Simulation summary

crystal; space group; case; theory; computed energy gap [eV]
SnPtSe4; P2/m; -; MGGAC; 0.00
NiAuSn; I4/mmm, #139; -; LDA; 0.00
BaSrMgAs2; Cmc21; at 2 GPa; GLLB-SC; 2.03
Ca2InGaN2; P4mm; at 9 GPa; HSE06; 0.00